Computed values

PBEsol predicts that polar orthorhombic (Pca21) ZrO$_{2}$ with N on 3.12% of the anion sites and compensating vacancies on 1.56% of the O sites (biaxially strained (+2%) (111) film, Zr$_{32}$O$_{61}$N$_{2}$ cell, single-domain reversal with O anions crossing the cation planes, through the Pbcm structure) (remark: the same calculation in r2SCAN+rVV10 missed its lab check; real films switch at far lower fields) has an intrinsic coercive field for forward switching, from the steepest slope of the energy path of 15.9 MV/cm and an ideal coercive field from the steepest point of the switching energy profile, backward of 15.0 MV/cm.